Simulation summary

single Cu adatom on a bilayer of Co adopting the in-plane lattice of Cu(100) / r2SCAN+rVV10 (remark: not checked against measurements; the added element's arrangement is assumed) / hopping diffusion barrier in the easiest direction 0.514 eV / barrier for exchange with a surface atom 1.320 eV